Computed values

With r2SCAN+rVV10, we obtain for 5L WSe2 (AbA BcB AbA CaC AbA) (stacking written from the bottom layer up, anion sites capitalized) (remark: not checked against measurements) a mean electrostatic potential at layer 2's atoms minus layer 1's (from the bottom) of -38.8 mV, an electron transfer upward from layer 1 to layer 2 of 1.36 ×10¹² cm⁻², a mean electrostatic potential at layer 3's atoms minus layer 2's (from the bottom) of 47.8 mV, an electron transfer upward from layer 2 to layer 3 of -1.46 ×10¹² cm⁻², a mean electrostatic potential at layer 4's atoms minus layer 3's (from the bottom) of 47.6 mV and an electron transfer upward from layer 3 to layer 4 of -1.47 ×10¹² cm⁻².
With r2SCAN, we obtain for slip by 1/2[1-10] on (111) in C (space group No. 227) (shuffle-type slip, 2×10²⁰ e⁻/cm³ of free carriers) a slip vector length of 2.517 Å.
Calculations on a H–H defect pair (H_i–H_i) in HfZrO4 (space group No. 7) (ordered alloy, lowest-energy configuration for each charge state) with DD-r2SCAN (remark: the pair may not be bound; not checked against measurements) yield a transition level above valence band (+2/0) of 4.16 eV, a pressure coefficient of the transition level's height above the valence band (+2/0) of 4 meV/GPa and a pressure coefficient of the transition level's depth below the conduction band (+2/0) of 10 meV/GPa.
Calculations on an O atom (bonded to 2 In and 1 Zn at 1.89 to 2.11 Å) in amorphous 5:1:6 indium-gallium-zinc oxide (defect-free, melt-quenched sample 1) with r2SCAN with semicore states (remark: such values missed their lab check; a learned potential made the glass) yield a quadrupole coupling C_Q of ¹⁷O of 4.45 MHz.
Calculations on one Kr atom in SiO2 (amorphous) with r2SCAN+rVV10 (remark: not checked against measurements; a learned potential made the glass) yield a barrier to permeation (highest point of the easiest path through the glass, relative to the free gas, median over 5 cells) of 1.62 eV, a barrier to permeation with zero-point energy (highest point of the easiest path through the glass, relative to the free gas, median over 5 cells) of 1.64 eV, a barrier to diffusion (highest point of the easiest path through the glass, relative to the lowest site, median over 5 cells) of 1.89 eV and a barrier to diffusion with zero-point energy (highest point of the easiest path through the glass, relative to the lowest site, median over 5 cells) of 1.90 eV.
With B3LYP-D4/C-PCM, we obtain for the first transition state in the aqueous cleavage of the Si-N bond of Si(NH2)3-NH2 (a cluster model of silicon nitride) by F⁻ with NH4⁺ (3 further explicit waters, etchant at 1 mol/L, its parts already together, associative path; at this point: Si-F forms) a Si-N distance (bond to the leaving group) of 1.727 Å, a magnitude of the imaginary frequency of 153 cm-1, a Si-F distance (forming bond) of 2.259 Å and an angle between the forming bond and the bond to the leaving group of 80 degrees.
With ωB97M-V//ωB97X-D3(BJ), we obtain for formation of the AlCl3⁻ product ion from gas-phase AlCl3(C2H4)⁻ by C2H4 loss (remark: not checked against measurements) a dissociation energy at 0 K of 1.13 eV.
Calculations on the gas-phase ion-pair formation e⁻ + Se(NMe2) → Se⁻ + NMe2⁺ + e⁻ with B2GP-PLYP-D3(BJ)//ωB97X-D3(BJ) (remark: not checked against measurements; a ground state's spin is unsure; the ion is taken intact, though it has a lower isomer) yield a thermochemical threshold energy at 0 K of 9.37 eV.
With LAK ΔSCF on r2SCAN geometries, we obtain for a hydroxyl's O at interstitial H (charge -1; with two electrons trapped on metals) in amorphous 5:1:3 indium-gallium-zinc oxide (remark: a learned potential made the glass; most sites may ionize in a larger cell; some sites aren't minima in HSE06; most sites include a lasting rearrangement of the glass; most sites are probably less stable than at charge +1) a scatter (1σ) of the core-level O 1s binding-energy shift (over 16 sites) of 0.52 eV.
Calculations on the F-F pair (F on Cu's site) in Cu (space group Fm-3m) (108-site supercell) with RPBE on rescaled r2SCAN geometries (remark: not checked against measurements; the two sharing one site, which wasn't tried, may be lower; only an order of magnitude, with no vibrational entropy) yield a log10 of the equilibrium pairing constant (the pairs' concentration over the product of the lone atoms', all per host atom, in dilute solution at 100 °C) of 5.0 and a log10 of the equilibrium pairing constant (the pairs' concentration over the product of the lone atoms', all per host atom, in dilute solution at 400 °C) of 2.2.
Calculations on a C atom (bonded to 3 H, and to 3 Ru of the surface) of intact adsorbed CH2 on Ru(0001) with 1 ML of H in fcc sites (adsorbed at an areal density of 0.99/nm²) with r2SCAN ΔSCF on r2SCAN+rVV10 geometries (remark: a bond of the surface opens) yield a core-level C 1s binding energy (from the Fermi level, calibrated to one measured line) of 283.88 eV.
With PBEsol on r2SCAN+rVV10 geometries, we obtain for a free-standing (001) film of 6 cation layers cut from brookite (Pbca) TiO2 (indexed on a 9.2 × 5.4 × 5.1 Å cell, with 3 H2O taken up on each face per 50 Å² cell) (remark: not checked against measurements; these methods wrongly put other TiO2 phases below rutile) an energy relative to the bulk rutile (P42/mnm) phase and free H2O at 0 K of -52.5 meV per cation and an energy of the crystal that it was cut from relative to the bulk rutile (P42/mnm) phase of -41.9 meV per cation.
With RPBE//rev-vdW-DF2, we obtain for the reaction HCN(a) → CN(a) + H(a) on Al-terminated γ-TiAl(110) (remark: not checked against measurements) a reaction energy (each species adsorbed separately) of 0.22 eV.
Calculations on the reaction [C4H4N]* + MoCl5 → Cl* + [C4H4N]MoCl4 at a full inhibitor layer of pyrrole (bound by pyrrole + OH* → C4H4N* + H2O; 2.7 per nm²), less one molecule per cell, on amorphous Al2O3 with 7.2 OH per 100 Å² of surface (1.11 nm² surface unit cell) with r2SCAN+rVV10 (remark: not checked against measurements; in the adsorbed product the ligand only bridges to the surface; one patch of a glass that a learned potential made; the slab has a lower form) yield a reaction energy (from the separated reactants to the adsorbed products) of -1.18 eV.
Calculations on boron- and yttrium-codoped wurtzite AlN, with 4.17% and 4.17% of cation sites occupied, respectively (cell and ions relaxed to zero stress, single Al44B2Y2N48 SQS cell) with r2SCAN (remark: not checked against measurements) yield a lattice constant a of 3.115 Å and a lattice constant c of 4.982 Å.
With r2SCAN+rVV10, we obtain for the reaction SiH2Cl* → SiHCl* + H* (decomposition of an adsorbed fragment; the group's H moves to a surface Ge atom that is bonded to its site, and its Si atom bonds to a surface Ge atom that is bonded to its site) at neighbouring atoms of two dimers in one row (Ge-SiH2Cl and Ge-Cl) on otherwise adsorbate-free Ge(001)-(2×1) (surface cell area 2.56 nm²) (remark: a state with two lone dangling bonds may have a lower, spin-polarized form) a length of the new H-Ge bond in the product of 1.55 Å and a length of the new Si-Ge bond in the product of 2.38 Å.
With PBEsol, we obtain for Ru4 cluster on Rh(111) (most favorable adsorption geometry found, cluster unreacted with the surface) (remark: the same calculation in r2SCAN+rVV10 missed its lab check) a binding energy per atom against isolated adatoms (positive if bound) of 0.97 eV, an energy to detach one atom as an isolated adatom of 1.52 eV, an energy per atom relative to the bulk metal of 1.44 eV, a binding energy per atom against free atoms (positive if bound) of 6.33 eV and an energy to split into adsorbed clusters of 2 and 2 atoms of 1.92 eV.
Calculations on the reaction O-H* + MoO2Cl2 → O-MoO2Cl* + HCl at a full inhibitor layer of acetic acid (bound by AcOH + OH* → C2H3O2* + H2O; 3.4 per nm²) on a-WO3 with 4.1 OH/nm² (W native oxide model) (1.46 nm² surface unit cell) with HSE06-D3(BJ)//r2SCAN+rVV10 (remark: not checked against measurements; one patch of a glass that a learned potential made) yield a reaction energy (from the separated reactants to the adsorbed products) of 0.06 eV and a reaction energy (from the separated reactants to the separated products) of 0.50 eV.
Calculations on the splitting of molecularly adsorbed H2 into 2 H adatoms on the Si-terminated (112) facet of tetragonal-phase WSi2 with RPBE//rev-vdW-DF2 yield an activation barrier from the adsorbed reactant of 0.73 eV and an energy of the transition state relative to the gas-phase reactant of 0.75 eV.
Calculations on the reaction Mo(cht)(CO)3 → C10H7MoO3* + H* (by C-H scission, on the surface's metal atoms; Mo(cht)(CO)3 = tricarbonyl(cycloheptatriene)molybdenum) on bare (100) face of TiN (1.16 nm² surface unit cell) with RPBE//r2SCAN+rVV10 (remark: not checked against measurements) yield a reaction energy (from the separated reactants to the adsorbed products) of 1.30 eV.
Calculations on gaseous PhCHO (name: benzaldehyde) with ωB97X-D3(BJ) yield a Hirshfeld charge on the O atom of -0.25 e, a least positive Hirshfeld charge on one CH group of 0.02 e, a most positive Hirshfeld charge on one CH group of 0.18 e and a Hirshfeld charge on the C atom that bears no H of -0.03 e.
Calculations on a short-circuited MoSi2(001)/HfO2(001)/MoSi2(001) capacitor with a ferroelectric Pca2_1 film and Si-terminated electrodes (8 cation planes thick, tetragonal MoSi2 strained to fit the film, abrupt single-domain model, polarization counted from cubic fluorite) with RPBE on r2SCAN+rVV10 geometries (remark: not checked against measurements) yield an out-of-plane electric field in the film (negative if it opposes the polarization) of 3.7 MV/cm.
Calculations on aqueous [PdCl2(H2O)2] (square planar, singlet) with ωB97M-V/SMD//B3LYP-D4 with 12 explicit outer waters yield a total intrinsic atomic orbital charge on the outer waters of 0.21 e.
Calculations on the gas-phase electron–IrF3(NH2) collision process yielding the IrF2(NH2)⁺ fragment ion, a neutral F atom and 2 free electrons with B2GP-PLYP-D3(BJ)//ωB97X-D3(BJ) (remark: not checked against measurements; spin-contaminated) yield a thermochemical threshold energy at 0 K of 12.56 eV.